Relaxed structures from a DFT study of the etch step *GeF + HF(g) → *GeF-F + H (on 1 O) (HF splitting its H-F bond) on fluorinated rutile GeO2(110), with 5.6 terminal F and 5.6 bridging F per nm²

They can include metastable forms, forms that only their symmetry keeps from distorting, and reference structures, such as a clean host or a free molecule. Many lattices were held, and may come from another functional. Learned potentials proposed many of the starting structures, and made any amorphous part.

A slab (25 F, 48 Ge, 1 H and 84 O atoms), relaxed in r2SCAN+rVV10 with the first 78 atoms held:
158
Lattice="10.6193 0 0 3.3333 10.0826 0 0 0 27.5" pbc="T T F"
F 0 0 6
F 2.326 1.68 6
F 4.652 3.361 6
F 6.977 5.041 6
F 9.302 6.722 6
F 11.627 8.402 6
F 6.473 0.841 6.663
F 8.798 2.521 6.663
F 11.123 4.201 6.662
F 2.83 5.882 6.662
F 5.155 7.562 6.662
F 7.481 9.243 6.663
Ge 0 0.001 7.717
Ge 2.326 1.681 7.717
Ge 4.651 3.361 7.717
Ge 6.977 5.042 7.717
Ge 9.302 6.722 7.717
Ge 11.627 8.403 7.717
O 8.725 0.173 7.83
O 4.22 1.508 7.831
O 11.05 1.853 7.83
O 6.546 3.189 7.831
O 2.756 3.534 7.83
O 8.871 4.869 7.831
O 5.082 5.214 7.83
O 11.196 6.55 7.83
O 7.407 6.895 7.83
O 2.903 8.23 7.83
O 9.733 8.575 7.83
O 5.228 9.91 7.83
Ge 5.31 0.001 7.934
Ge 7.635 1.681 7.933
Ge 9.961 3.361 7.933
Ge 1.667 5.042 7.933
Ge 3.992 6.722 7.933
Ge 6.318 8.403 7.933
O 6.473 0.841 9.081
O 8.798 2.521 9.081
O 11.123 4.201 9.081
O 2.829 5.882 9.081
O 5.155 7.562 9.081
O 7.48 9.243 9.081
O 0.001 0 9.687
O 2.326 1.681 9.687
O 4.651 3.361 9.687
O 6.977 5.041 9.687
O 9.302 6.722 9.687
O 11.628 8.402 9.687
Ge 1.163 0.84 10.883
Ge 3.489 2.521 10.883
Ge 5.814 4.201 10.883
Ge 8.139 5.882 10.883
Ge 10.465 7.562 10.883
Ge 12.79 9.243 10.883
O 8.341 0.704 10.957
Ge 6.473 0.84 11.008
O 4.604 0.977 10.957
O 10.666 2.385 10.957
Ge 8.798 2.521 11.009
O 6.93 2.657 10.957
O 2.373 4.065 10.957
Ge 11.123 4.201 11.009
O 9.255 4.338 10.958
O 4.698 5.745 10.957
Ge 2.83 5.882 11.008
O 11.58 6.018 10.957
O 7.023 7.426 10.957
Ge 5.155 7.562 11.008
O 3.287 7.699 10.958
O 9.349 9.106 10.957
Ge 7.481 9.243 11.008
O 5.612 9.379 10.957
O 0 0.001 12.112
O 2.326 1.681 12.112
O 4.651 3.361 12.112
O 6.976 5.042 12.112
O 9.302 6.722 12.112
O 11.627 8.403 12.112
O 6.472 0.841 12.888
O 8.798 2.521 12.888
O 11.123 4.201 12.887
O 2.829 5.88 12.887
O 5.156 7.562 12.887
O 7.482 9.243 12.888
Ge -0.001 0 13.993
O 8.75 0.137 14.042
O 4.194 1.544 14.042
Ge 2.325 1.68 13.99
O 11.076 1.817 14.044
O 6.52 3.225 14.041
Ge 4.651 3.361 13.99
O 2.782 3.498 14.042
O 8.845 4.906 14.041
Ge 6.977 5.042 13.99
O 5.108 5.18 14.041
O 11.171 6.586 14.042
Ge 9.302 6.723 13.991
O 7.433 6.86 14.043
O 2.878 8.264 14.038
Ge 11.628 8.403 13.994
O 9.759 8.54 14.044
O 5.202 9.945 14.04
Ge 5.31 0.001 14.119
Ge 7.635 1.681 14.117
Ge 9.961 3.361 14.117
Ge 1.666 5.041 14.117
Ge 3.991 6.722 14.114
Ge 6.318 8.404 14.114
O 6.473 0.842 15.316
O 8.797 2.522 15.315
O 11.123 4.204 15.315
O 2.83 5.885 15.315
O 5.153 7.564 15.314
O 7.477 9.243 15.317
O 2.327 1.674 15.916
O 4.652 3.362 15.916
O 6.979 5.043 15.918
O 9.303 6.724 15.92
O 11.635 8.401 15.921
O 3.332 10.075 15.92
Ge 1.16 0.841 17.067
Ge 3.489 2.519 17.066
Ge 5.817 4.199 17.067
Ge 8.142 5.881 17.071
Ge 10.467 7.565 17.071
Ge 12.79 9.243 17.089
O 8.367 0.669 17.176
O 4.577 1.013 17.171
O 10.693 2.352 17.167
O 6.904 2.694 17.168
O 2.399 4.025 17.162
O 9.231 4.376 17.171
O 4.729 5.711 17.166
O 11.559 6.053 17.179
O 7.046 7.388 17.18
O 3.264 7.732 17.191
O 9.372 9.072 17.168
O 5.584 9.408 17.183
Ge 6.473 0.841 17.287
Ge 8.799 2.522 17.285
Ge 11.124 4.201 17.286
Ge 2.83 5.876 17.28
Ge 5.157 7.56 17.271
Ge 7.481 9.244 17.286
F 0.007 0.022 18.337
F 2.327 1.682 18.338
F 4.652 3.364 18.339
F 6.976 5.041 18.343
F 9.302 6.724 18.343
F 11.611 8.403 18.339
F 6.464 0.846 19.007
F 8.795 2.535 19.005
F 11.131 4.202 19.007
F 2.864 5.844 19.004
F 5.153 7.538 19.016
F 7.48 9.239 19.008
H 3.641 7.816 20.072
F 2.905 8.329 20.32

A slab (25 F, 48 Ge, 1 H and 84 O atoms), relaxed in r2SCAN+rVV10 with the first 78 atoms held:
158
Lattice="10.6193 0 0 3.3333 10.0826 0 0 0 27.5" pbc="T T F"
F 0 0 6
F 2.326 1.68 6
F 4.652 3.361 6
F 6.977 5.041 6
F 9.302 6.722 6
F 11.627 8.402 6
F 6.473 0.841 6.663
F 8.798 2.521 6.663
F 11.123 4.201 6.662
F 2.83 5.882 6.662
F 5.155 7.562 6.662
F 7.481 9.243 6.663
Ge 0 0.001 7.717
Ge 2.326 1.681 7.717
Ge 4.651 3.361 7.717
Ge 6.977 5.042 7.717
Ge 9.302 6.722 7.717
Ge 11.627 8.403 7.717
O 8.725 0.173 7.83
O 4.22 1.508 7.831
O 11.05 1.853 7.83
O 6.546 3.189 7.831
O 2.756 3.534 7.83
O 8.871 4.869 7.831
O 5.082 5.214 7.83
O 11.196 6.55 7.83
O 7.407 6.895 7.83
O 2.903 8.23 7.83
O 9.733 8.575 7.83
O 5.228 9.91 7.83
Ge 5.31 0.001 7.934
Ge 7.635 1.681 7.933
Ge 9.961 3.361 7.933
Ge 1.667 5.042 7.933
Ge 3.992 6.722 7.933
Ge 6.318 8.403 7.933
O 6.473 0.841 9.081
O 8.798 2.521 9.081
O 11.123 4.201 9.081
O 2.829 5.882 9.081
O 5.155 7.562 9.081
O 7.48 9.243 9.081
O 0.001 0 9.687
O 2.326 1.681 9.687
O 4.651 3.361 9.687
O 6.977 5.041 9.687
O 9.302 6.722 9.687
O 11.628 8.402 9.687
Ge 1.163 0.84 10.883
Ge 3.489 2.521 10.883
Ge 5.814 4.201 10.883
Ge 8.139 5.882 10.883
Ge 10.465 7.562 10.883
Ge 12.79 9.243 10.883
O 8.341 0.704 10.957
Ge 6.473 0.84 11.008
O 4.604 0.977 10.957
O 10.666 2.385 10.957
Ge 8.798 2.521 11.009
O 6.93 2.657 10.957
O 2.373 4.065 10.957
Ge 11.123 4.201 11.009
O 9.255 4.338 10.958
O 4.698 5.745 10.957
Ge 2.83 5.882 11.008
O 11.58 6.018 10.957
O 7.023 7.426 10.957
Ge 5.155 7.562 11.008
O 3.287 7.699 10.958
O 9.349 9.106 10.957
Ge 7.481 9.243 11.008
O 5.612 9.379 10.957
O 0 0.001 12.112
O 2.326 1.681 12.112
O 4.651 3.361 12.112
O 6.976 5.042 12.112
O 9.302 6.722 12.112
O 11.627 8.403 12.112
O 6.473 0.841 12.888
O 8.798 2.52 12.887
O 11.124 4.2 12.887
O 2.832 5.881 12.887
O 5.156 7.562 12.887
O 7.48 9.243 12.888
Ge 0 0 13.991
O 8.751 0.137 14.044
O 4.194 1.544 14.041
Ge 2.325 1.68 13.99
O 11.076 1.818 14.043
O 6.52 3.225 14.041
Ge 4.651 3.361 13.99
O 2.782 3.499 14.042
O 8.846 4.905 14.04
Ge 6.978 5.042 13.99
O 5.108 5.179 14.043
O 11.172 6.584 14.038
Ge 9.303 6.723 13.992
O 7.434 6.859 14.044
O 2.876 8.266 14.042
Ge 11.627 8.402 13.994
O 9.759 8.54 14.041
O 5.202 9.947 14.041
Ge 5.31 0 14.117
Ge 7.635 1.681 14.119
Ge 9.959 3.361 14.114
Ge 1.668 5.042 14.113
Ge 3.993 6.723 14.117
Ge 6.318 8.403 14.118
O 6.472 0.841 15.316
O 8.799 2.524 15.317
O 11.123 4.203 15.313
O 2.827 5.883 15.316
O 5.152 7.565 15.315
O 7.481 9.244 15.316
O 0 0 15.92
O 2.325 1.679 15.918
O 4.652 3.361 15.917
O 6.983 5.037 15.917
O 9.311 6.72 15.918
O 11.628 8.395 15.921
Ge 1.164 0.838 17.071
Ge 3.491 2.518 17.066
Ge 5.816 4.201 17.069
Ge 8.14 5.885 17.065
Ge 10.466 7.562 17.088
Ge 12.788 9.242 17.071
O 8.368 0.672 17.17
O 4.579 1.012 17.172
O 10.696 2.351 17.179
O 6.905 2.695 17.174
O 2.396 4.025 17.167
O 9.237 4.374 17.183
O 4.728 5.708 17.164
O 11.555 6.049 17.191
O 7.046 7.391 17.164
O 3.261 7.731 17.18
O 9.376 9.07 17.173
O 5.586 9.415 17.175
Ge 6.474 0.84 17.287
Ge 8.797 2.521 17.288
Ge 11.126 4.198 17.27
Ge 2.835 5.88 17.281
Ge 5.156 7.562 17.286
Ge 7.481 9.242 17.287
F 0.001 0.003 18.342
F 2.328 1.682 18.343
F 4.649 3.361 18.34
F 6.977 5.042 18.339
F 9.278 6.722 18.334
F 11.634 8.417 18.339
F 6.472 0.847 19.007
F 8.806 2.525 19.01
F 11.148 4.192 19.016
F 2.852 5.841 19.005
F 5.154 7.555 19.007
F 7.483 9.238 19.008
H 11.298 5.695 20.071
F 11.064 6.562 20.319

A slab (25 F, 48 Ge, 1 H and 84 O atoms), relaxed in r2SCAN+rVV10 with the first 78 atoms held:
158
Lattice="10.6193 0 0 3.3333 10.0826 0 0 0 27.5" pbc="T T F"
F 0 0 6
F 2.326 1.68 6
F 4.652 3.361 6
F 6.977 5.041 6
F 9.302 6.722 6
F 11.627 8.402 6
F 6.473 0.841 6.663
F 8.798 2.521 6.663
F 11.123 4.201 6.662
F 2.83 5.882 6.662
F 5.155 7.562 6.662
F 7.481 9.243 6.663
Ge 0 0.001 7.717
Ge 2.326 1.681 7.717
Ge 4.651 3.361 7.717
Ge 6.977 5.042 7.717
Ge 9.302 6.722 7.717
Ge 11.627 8.403 7.717
O 8.725 0.173 7.83
O 4.22 1.508 7.831
O 11.05 1.853 7.83
O 6.546 3.189 7.831
O 2.756 3.534 7.83
O 8.871 4.869 7.831
O 5.082 5.214 7.83
O 11.196 6.55 7.83
O 7.407 6.895 7.83
O 2.903 8.23 7.83
O 9.733 8.575 7.83
O 5.228 9.91 7.83
Ge 5.31 0.001 7.934
Ge 7.635 1.681 7.933
Ge 9.961 3.361 7.933
Ge 1.667 5.042 7.933
Ge 3.992 6.722 7.933
Ge 6.318 8.403 7.933
O 6.473 0.841 9.081
O 8.798 2.521 9.081
O 11.123 4.201 9.081
O 2.829 5.882 9.081
O 5.155 7.562 9.081
O 7.48 9.243 9.081
O 0.001 0 9.687
O 2.326 1.681 9.687
O 4.651 3.361 9.687
O 6.977 5.041 9.687
O 9.302 6.722 9.687
O 11.628 8.402 9.687
Ge 1.163 0.84 10.883
Ge 3.489 2.521 10.883
Ge 5.814 4.201 10.883
Ge 8.139 5.882 10.883
Ge 10.465 7.562 10.883
Ge 12.79 9.243 10.883
O 8.341 0.704 10.957
Ge 6.473 0.84 11.008
O 4.604 0.977 10.957
O 10.666 2.385 10.957
Ge 8.798 2.521 11.009
O 6.93 2.657 10.957
O 2.373 4.065 10.957
Ge 11.123 4.201 11.009
O 9.255 4.338 10.958
O 4.698 5.745 10.957
Ge 2.83 5.882 11.008
O 11.58 6.018 10.957
O 7.023 7.426 10.957
Ge 5.155 7.562 11.008
O 3.287 7.699 10.958
O 9.349 9.106 10.957
Ge 7.481 9.243 11.008
O 5.612 9.379 10.957
O 0 0.001 12.112
O 2.326 1.681 12.112
O 4.651 3.361 12.112
O 6.976 5.042 12.112
O 9.302 6.722 12.112
O 11.627 8.403 12.112
O 6.473 0.841 12.888
O 8.797 2.521 12.887
O 11.123 4.202 12.887
O 2.83 5.883 12.887
O 5.155 7.563 12.887
O 7.48 9.243 12.887
Ge 0 0.001 13.99
O 8.751 0.138 14.041
O 4.195 1.544 14.041
Ge 2.327 1.682 13.993
O 11.076 1.819 14.04
O 6.519 3.224 14.044
Ge 4.65 3.361 13.993
O 2.782 3.499 14.039
O 8.845 4.904 14.043
Ge 6.976 5.041 13.991
O 5.107 5.178 14.042
O 11.171 6.585 14.042
Ge 9.301 6.722 13.99
O 7.433 6.858 14.041
O 2.877 8.266 14.043
Ge 11.627 8.403 13.99
O 9.759 8.539 14.041
O 5.202 9.947 14.044
Ge 5.31 0 14.117
Ge 7.635 1.681 14.118
Ge 9.96 3.36 14.114
Ge 1.667 5.042 14.113
Ge 3.994 6.722 14.116
Ge 6.318 8.403 14.117
O 6.473 0.84 15.316
O 8.801 2.521 15.316
O 11.125 4.2 15.314
O 2.829 5.879 15.315
O 5.156 7.56 15.315
O 7.481 9.242 15.315
O 10.618 0.007 15.917
O 2.326 1.689 15.92
O 4.644 3.363 15.921
O 6.975 5.041 15.92
O 9.3 6.721 15.918
O 11.627 8.403 15.917
Ge 1.166 0.84 17.066
Ge 3.488 2.522 17.089
Ge 5.812 4.199 17.07
Ge 8.136 5.883 17.071
Ge 10.461 7.565 17.066
Ge 12.79 9.245 17.068
O 8.368 0.668 17.172
O 4.578 1.013 17.175
O 10.694 2.356 17.182
O 6.907 2.693 17.168
O 2.395 4.031 17.192
O 9.232 4.376 17.179
O 4.719 5.711 17.178
O 11.55 6.053 17.166
O 7.048 7.389 17.173
O 3.26 7.738 17.165
O 9.374 9.071 17.169
O 5.586 9.411 17.166
Ge 6.472 0.841 17.286
Ge 8.797 2.52 17.286
Ge 11.121 4.204 17.272
Ge 2.829 5.888 17.279
Ge 5.155 7.563 17.286
Ge 7.479 9.243 17.286
F -0.001 -0.001 18.339
F 2.317 1.659 18.336
F 4.67 3.362 18.338
F 6.977 5.042 18.342
F 9.303 6.724 18.342
F 11.626 8.401 18.339
F 6.479 0.837 19.006
F 8.8 2.526 19.009
F 11.123 4.228 19.015
F 2.796 5.915 19.005
F 5.147 7.563 19.008
F 7.481 9.237 19.006
H 2.047 3.95 20.089
F 2.777 3.416 20.308
